DFT results

formula & system & theory & remark & BE(Zr 3d5/2) relative to E_vac of the surface prior to adsorption (single-line experimental calibration) [eV] \\
\hline
surface-hydroxylated m-ZrO2(-111) (4.5 OH_br/nm²) & surface Zr atom (bonded to 6 O, and to C of the adsorbate; 1.6 Å below the adsorbate-free surface's top heavy atom) beside intact adsorbed CO, surface coverage 0.75 nm⁻² & HSE06 ΔSCF on r2SCAN+rVV10 geometries & its lab check passed, but had no case like this; its calibration, in a metal, may not carry over; less sure for a transition metal in a compound & 185.89 \\